CoGe in P-62m, #189
functional: PBEsol
phonon-limited resistivity at 300 K along the best direction: 2.24 μΩ cm
ratio of the highest to the lowest resistivity by direction: 23.74
phonon-limited resistivity at 77 K by Ziman's formula: 0.86 μΩ cm
rise of the phonon-limited resistivity with temperature at 300 K: 0.372 % per K
Drude lifetime of the electrons at 300 K: 32.8 fs
plasma energy in PBEsol: 4.91 eV

NbSiB in Cmcm, #63, spin-orbit: if heavy
functional: r2SCAN
phonon-limited resistivity at 300 K along the best direction: 7.04 μΩ cm
ratio of the highest to the lowest resistivity by direction: 2.01
phonon-limited resistivity at 77 K by Ziman's formula in r2SCAN, with any correction for spin-orbit coupling: 0.57 μΩ cm
rise of the phonon-limited resistivity with temperature at 300 K in r2SCAN, with any correction for spin-orbit coupling: 0.466 % per K
Drude lifetime of the electrons at 300 K in r2SCAN, with any correction for spin-orbit coupling: 35.1 fs
plasma energy in r2SCAN, with any correction for spin-orbit coupling: 3.82 eV

ZrHfN2 in R-3m, #166
functional: PBEsol
phonon-limited resistivity at 300 K along the best direction: 11.90 μΩ cm
ratio of the highest to the lowest resistivity by direction: 1.18
phonon-limited resistivity at 77 K by Ziman's formula: 1.27 μΩ cm
rise of the phonon-limited resistivity with temperature at 300 K: 0.428 % per K
Drude lifetime of the electrons at 300 K: 5.8 fs
plasma energy in PBEsol: 8.23 eV

Sc3NiAl3Ge2 in P-62m, spin-orbit: if heavy
functional: r2SCAN
phonon-limited resistivity at 300 K along the best direction: 29.66 μΩ cm
ratio of the highest to the lowest resistivity by direction: 1.67
phonon-limited resistivity at 77 K by Ziman's formula in r2SCAN, with any correction for spin-orbit coupling: 3.52 μΩ cm
rise of the phonon-limited resistivity with temperature at 300 K in r2SCAN, with any correction for spin-orbit coupling: 0.390 % per K
Drude lifetime of the electrons at 300 K in r2SCAN, with any correction for spin-orbit coupling: 13.8 fs
plasma energy in r2SCAN, with any correction for spin-orbit coupling: 3.22 eV

TaSc3N4 in P63/mmc, #194
functional: PBEsol
phonon-limited resistivity at 300 K along the best direction: 18.92 μΩ cm
ratio of the highest to the lowest resistivity by direction: 1.17
phonon-limited resistivity at 77 K by Ziman's formula: 0.77 μΩ cm
rise of the phonon-limited resistivity with temperature at 300 K: 0.553 % per K
Drude lifetime of the electrons at 300 K: 55.8 fs
plasma energy in PBEsol: 2.10 eV

Mg3ScB8 in P6/mmm, #191
functional: PBEsol
phonon-limited resistivity at 300 K along the best direction: 7.27 μΩ cm
ratio of the highest to the lowest resistivity by direction: 1.42
phonon-limited resistivity at 77 K by Ziman's formula: 0.20 μΩ cm
rise of the phonon-limited resistivity with temperature at 300 K: 0.624 % per K
Drude lifetime of the electrons at 300 K: 26.0 fs
plasma energy in PBEsol: 4.55 eV

Ti4AlC3 in P63/mmc
functional: PBEsol
phonon-limited resistivity at 300 K along the best direction: 12.24 μΩ cm
ratio of the highest to the lowest resistivity by direction: 4.59
phonon-limited resistivity at 77 K by Ziman's formula: 0.95 μΩ cm
rise of the phonon-limited resistivity with temperature at 300 K: 0.467 % per K
Drude lifetime of the electrons at 300 K: 34.2 fs
plasma energy in PBEsol: 2.94 eV

CuYSi in P63/mmc, #194, spin-orbit: if heavy
functional: r2SCAN
phonon-limited resistivity at 300 K along the best direction: 37.00 μΩ cm
ratio of the highest to the lowest resistivity by direction: 2.47
phonon-limited resistivity at 77 K by Ziman's formula in r2SCAN, with any correction for spin-orbit coupling: 6.23 μΩ cm
rise of the phonon-limited resistivity with temperature at 300 K in r2SCAN, with any correction for spin-orbit coupling: 0.375 % per K
Drude lifetime of the electrons at 300 K in r2SCAN, with any correction for spin-orbit coupling: 13.1 fs
plasma energy in r2SCAN, with any correction for spin-orbit coupling: 2.84 eV

Al2Zn2Ag5Ru6Ge3 in P4/mmm, #123
functional: PBEsol
phonon-limited resistivity at 300 K along the best direction: 11.14 μΩ cm
ratio of the highest to the lowest resistivity by direction: 4.70
phonon-limited resistivity at 77 K by Ziman's formula: 2.56 μΩ cm
rise of the phonon-limited resistivity with temperature at 300 K: 0.358 % per K
Drude lifetime of the electrons at 300 K: 11.8 fs
plasma energy in PBEsol: 5.23 eV

Sc5PS4 in I4/m, #87
functional: PBEsol
phonon-limited resistivity at 300 K along the best direction: 19.29 μΩ cm
ratio of the highest to the lowest resistivity by direction: 1.07
phonon-limited resistivity at 77 K by Ziman's formula: 2.38 μΩ cm
rise of the phonon-limited resistivity with temperature at 300 K: 0.380 % per K
Drude lifetime of the electrons at 300 K: 7.1 fs
plasma energy in PBEsol: 5.85 eV

Sc4AsSe3 in I4/mmm, #139
functional: r2SCAN
phonon-limited resistivity at 300 K along the best direction: 22.26 μΩ cm

NiCo2 in I4/mmm, #139
functional: PBEsol
phonon-limited resistivity at 300 K along the best direction: 2.10 μΩ cm
mean spin polarisation of a current that phonons alone scatter: 93 %
size of the mean spin polarisation of a current that phonons alone scatter: 93 %
largest spin polarisation along any direction of a current that phonons alone scatter: 95 %

Ga2Co4MnZr in R-3m, #166
functional: PBEsol
phonon-limited resistivity at 300 K along the best direction: 33.37 μΩ cm

NiScC2 in P4/nmm, #129
functional: r2SCAN
phonon-limited resistivity at 300 K along the best direction: 32.43 μΩ cm
ratio of the highest to the lowest resistivity by direction: 1.02
phonon-limited resistivity at 77 K by Ziman's formula in r2SCAN: 2.67 μΩ cm
rise of the phonon-limited resistivity with temperature at 300 K in r2SCAN: 0.445 % per K
Drude lifetime of the electrons at 300 K in r2SCAN: 9.8 fs
plasma energy in r2SCAN: 3.90 eV

AlB2-type ScB2 in P6/mmm
functional: PBEsol
phonon-limited resistivity at 300 K along the best direction: 7.23 μΩ cm
ratio of the highest to the lowest resistivity by direction: 1.16
phonon-limited resistivity at 77 K by Ziman's formula: 0.18 μΩ cm
rise of the phonon-limited resistivity with temperature at 300 K: 0.562 % per K
Drude lifetime of the electrons at 300 K: 20.1 fs
plasma energy in PBEsol: 5.67 eV

HfZrO in P31m
functional: PBEsol
phonon-limited resistivity at 300 K along the best direction: 25.53 μΩ cm
ratio of the highest to the lowest resistivity by direction: 2.59
phonon-limited resistivity at 77 K by Ziman's formula: 5.87 μΩ cm
rise of the phonon-limited resistivity with temperature at 300 K: 0.384 % per K
Drude lifetime of the electrons at 300 K: 16.4 fs
plasma energy in PBEsol: 2.63 eV

Sc4GeS3 in I4/mmm, #139
functional: r2SCAN
phonon-limited resistivity at 300 K along the best direction: 21.36 μΩ cm

LaCa2Na5N2 in R-3m, #166, spin-orbit: if heavy
functional: r2SCAN
phonon-limited resistivity at 300 K along the best direction: 4.53 μΩ cm
ratio of the highest to the lowest resistivity by direction: 145.63
phonon-limited resistivity at 77 K by Ziman's formula in r2SCAN, with any correction for spin-orbit coupling: 1.15 μΩ cm
rise of the phonon-limited resistivity with temperature at 300 K in r2SCAN, with any correction for spin-orbit coupling: 0.362 % per K
Drude lifetime of the electrons at 300 K in r2SCAN, with any correction for spin-orbit coupling: 41.8 fs
plasma energy in r2SCAN, with any correction for spin-orbit coupling: 4.16 eV

GaFe2 in I4/mmm, #139
functional: PBEsol
phonon-limited resistivity at 300 K along the best direction: 8.33 μΩ cm
mean spin polarisation of a current that phonons alone scatter: 87 %
size of the mean spin polarisation of a current that phonons alone scatter: 87 %
largest spin polarisation along any direction of a current that phonons alone scatter: 88 %

Cr4CuLiTe8 in F-43m, #216
functional: PBEsol
phonon-limited resistivity at 300 K along the best direction: 75.06 μΩ cm
mean spin polarisation of a current that phonons alone scatter: -77 %
size of the mean spin polarisation of a current that phonons alone scatter: 77 %
largest spin polarisation along any direction of a current that phonons alone scatter: 77 %

Co4MnY in P-6m2, #187
functional: PBEsol
phonon-limited resistivity at 300 K along the best direction: 35.51 μΩ cm
mean spin polarisation of a current that phonons alone scatter: 75 %
size of the mean spin polarisation of a current that phonons alone scatter: 75 %
largest spin polarisation along any direction of a current that phonons alone scatter: 78 %

PdFe2 in I4/mmm, #139
functional: PBEsol
phonon-limited resistivity at 300 K along the best direction: 4.24 μΩ cm
mean spin polarisation of a current that phonons alone scatter: 94 %
size of the mean spin polarisation of a current that phonons alone scatter: 94 %
largest spin polarisation along any direction of a current that phonons alone scatter: 95 %

Hf2MgN3 in C2/m, #12
functional: PBEsol
phonon-limited resistivity at 300 K along the best direction: 19.73 μΩ cm
ratio of the highest to the lowest resistivity by direction: 1.11
phonon-limited resistivity at 77 K by Ziman's formula: 2.10 μΩ cm
rise of the phonon-limited resistivity with temperature at 300 K: 0.450 % per K
Drude lifetime of the electrons at 300 K: 8.6 fs
plasma energy in PBEsol: 5.23 eV

HgTi5B8 in P-6m2, #187
functional: PBEsol
phonon-limited resistivity at 300 K along the best direction: 7.67 μΩ cm
ratio of the highest to the lowest resistivity by direction: 7.26
phonon-limited resistivity at 77 K by Ziman's formula: 1.13 μΩ cm
rise of the phonon-limited resistivity with temperature at 300 K: 0.434 % per K
Drude lifetime of the electrons at 300 K: 40.4 fs
plasma energy in PBEsol: 3.35 eV

Ga4BeNiNa2As3 in R3m, #160, spin-orbit: if heavy
functional: r2SCAN
phonon-limited resistivity at 300 K along the best direction: 19.01 μΩ cm
ratio of the highest to the lowest resistivity by direction: 716.00
phonon-limited resistivity at 77 K by Ziman's formula in r2SCAN, with any correction for spin-orbit coupling: 4.43 μΩ cm
rise of the phonon-limited resistivity with temperature at 300 K in r2SCAN, with any correction for spin-orbit coupling: 0.364 % per K
Drude lifetime of the electrons at 300 K in r2SCAN, with any correction for spin-orbit coupling: 19.6 fs
plasma energy in r2SCAN, with any correction for spin-orbit coupling: 2.96 eV

L10 CdPd
functional: PBEsol
phonon-limited resistivity at 300 K along the best direction: 2.10 μΩ cm
ratio of the highest to the lowest resistivity by direction: 1.98
phonon-limited resistivity at 77 K by Ziman's formula: 0.61 μΩ cm
rise of the phonon-limited resistivity with temperature at 300 K: 0.348 % per K
Drude lifetime of the electrons at 300 K: 31.5 fs
plasma energy in PBEsol: 7.04 eV

Cr5PoTe4 in I4/m, #87
functional: PBEsol
phonon-limited resistivity at 300 K along the best direction: 22.60 μΩ cm

Co4Fe2MnHf in P4/mmm, #123
functional: PBEsol
phonon-limited resistivity at 300 K along the best direction: 9.89 μΩ cm
mean spin polarisation of a current that phonons alone scatter: 56 %
size of the mean spin polarisation of a current that phonons alone scatter: 56 %
largest spin polarisation along any direction of a current that phonons alone scatter: 57 %

Mn2CaSi2 in I4/mmm, #139
functional: PBEsol
phonon-limited resistivity at 300 K along the best direction: 140.95 μΩ cm
size of the mean spin polarisation of a current that phonons alone scatter: 0.00 %
largest spin polarisation along any direction of a current that phonons alone scatter: 0.00 %

Ga2Y in P6/mmm, #191
functional: r2SCAN
phonon-limited resistivity at 300 K along the best direction: 23.10 μΩ cm
ratio of the highest to the lowest resistivity by direction: 2.00
phonon-limited resistivity at 77 K by Ziman's formula in r2SCAN: 5.55 μΩ cm
rise of the phonon-limited resistivity with temperature at 300 K in r2SCAN: 0.348 % per K
Drude lifetime of the electrons at 300 K in r2SCAN: 7.7 fs
plasma energy in r2SCAN: 4.78 eV

Au2Ag5Ti3C2 in P-3m1, #164
functional: r2SCAN
phonon-limited resistivity at 300 K along the best direction: 8.32 μΩ cm
ratio of the highest to the lowest resistivity by direction: 2.96
phonon-limited resistivity at 77 K by Ziman's formula in r2SCAN: 1.81 μΩ cm
rise of the phonon-limited resistivity with temperature at 300 K in r2SCAN: 0.385 % per K
Drude lifetime of the electrons at 300 K in r2SCAN: 22.1 fs
plasma energy in r2SCAN: 4.56 eV

ScGe in Pnma, #62, spin-orbit: if heavy
functional: r2SCAN
phonon-limited resistivity at 300 K along the best direction: 10.37 μΩ cm
ratio of the highest to the lowest resistivity by direction: 5.91
phonon-limited resistivity at 77 K by Ziman's formula in r2SCAN, with any correction for spin-orbit coupling: 2.55 μΩ cm
rise of the phonon-limited resistivity with temperature at 300 K in r2SCAN, with any correction for spin-orbit coupling: 0.378 % per K
Drude lifetime of the electrons at 300 K in r2SCAN, with any correction for spin-orbit coupling: 16.3 fs
plasma energy in r2SCAN, with any correction for spin-orbit coupling: 3.74 eV